Calculated properties

PBE0-D3(BJ)/SMD//B3LYP-D4 with no outer waters run on aqueous conversion of [Ni(C2H7NO)(H2O)4]²⁺ (octahedral, triplet, ligand bound by 1 alcohol OH and 1 amine N, protonated at coordinated alcohol O) to [Ni(C2H7NO)(H2O)5]²⁺ (octahedral, triplet, ligand bound by 1 amine N, protonated at alcohol O), balanced by liquid water; ligand, in any protonation state: ethanolamine (remark: not checked against measurements) finished: change in standard Gibbs free energy at 25 °C = 17.4 kJ/mol
PBE0-D3(BJ)/SMD//B3LYP-D4 with no outer waters run on aqueous conversion of [Ni(C10H12N2O8)(H2O)]²⁻ (octahedral, triplet, ligand bound by 2 amine N and 3 carboxyl O) to [Ni(C10H12N2O8)]²⁻ (octahedral, triplet, ligand bound by 2 amine N and 4 carboxyl O), balanced by liquid water; ligand, in any protonation state: ethylenediaminetetraacetate (remark: not checked against measurements; a species may have a lower form) finished: change in standard Gibbs free energy at 25 °C = -12.9 kJ/mol
ωB97M-V/SMD//B3LYP-D4 with no outer waters run on aqueous conversion of [CoF2(OH)(H2O)3] (octahedral, singlet) to [CoF2(OH)(H2O)2] (trigonal bipyramidal, quintet), balanced by liquid water (remark: not checked against measurements; a closed shell was kept, though an open one is lower) finished: change in standard Gibbs free energy at 25 °C = -6.2 kJ/mol
r²SCAN-D4/SMD//B3LYP-D4 with no outer waters run on aqueous conversion of [Al(C6H16NO3)(OH)(H2O)4]³⁺ (octahedral, singlet, ligand bound by 1 alcohol OH, protonated at alcohol O ×2, amine N and coordinated alcohol O) to [Al(C6H15NO3)(H2O)5]³⁺ (octahedral, singlet, ligand bound by 1 alcohol O, protonated at alcohol O ×2 and amine N), balanced by liquid water; ligand, in any protonation state: triethanolamine (remark: not checked against measurements) finished: change in standard Gibbs free energy at 25 °C = 19.2 kJ/mol
PBE0-D3(BJ)/SMD//B3LYP-D4 with no outer waters run on aqueous conversion of [Bi(C2H3N3)(OH)(H2O)4]²⁺ (pentagonal pyramidal, singlet, ligand bound by 1 ring N, protonated at ring N) to [Bi(C2H3N3)(OH)(H2O)5]²⁺ (pentagonal bipyramidal, singlet, ligand bound by 1 ring N, protonated at ring N), balanced by liquid water; ligand, in any protonation state: 1,2,4-triazole (remark: not checked against measurements) finished: change in standard Gibbs free energy at 25 °C = 19.1 kJ/mol
PBE0-D3(BJ)/SMD//B3LYP-D4 with no outer waters run on aqueous conversion of [Cu(HS)(H2O)4]⁺ (square pyramidal, doublet) to [Cu(HS)(H2O)5]⁺ (octahedral, doublet), balanced by liquid water; ligand, in any protonation state: sulfide (remark: not checked against measurements) finished: change in standard Gibbs free energy at 25 °C = 4.2 kJ/mol
r²SCAN-D4/SMD//B3LYP-D4 with no outer waters run on the aqueous conversion of [Ta(H3SiO4)2(OH)3(H2O)] (distorted octahedral, singlet, ligand bound by 2 O, protonated at O ×6) to [TaO(H3SiO4)2(OH)(H2O)2] (octahedral, singlet, ligand bound by 2 O, protonated at O ×6), balanced by liquid water; ligand, in any protonation state: silicate (remark: not checked against measurements) finished: change in standard Gibbs free energy at 25 °C = 14.7 kJ/mol
PBE0-D3(BJ)/SMD//B3LYP-D4 with no outer waters run on aqueous conversion of [Cu(SO3)(H2O)3] (square pyramidal, doublet, ligand bound by 2 O) to [Cu(SO3)(H2O)2] (square planar, doublet, ligand bound by 2 O), balanced by liquid water; ligand, in any protonation state: sulfite (remark: not checked against measurements) finished: change in standard Gibbs free energy at 25 °C = 3.8 kJ/mol